A (210) slab of full-Heusler Co2MnAl was studied in r2SCAN, where its WF equals 4.3 eV.
As measured, CrSi2 (P6222) has a work function of 3.78 eV. Within r2SCAN, a (110) slab of CrSi2 (I4/mmm) (spin-restricted) is found to have a WF of 4.2 eV.
The (-111) surface of PrFeGe2 (P-1) was studied in r2SCAN, where its WF equals 4.0 eV.
Within r2SCAN, a (321) slab of tetragonal V5Si3 is found to have a WF of 4.2 eV.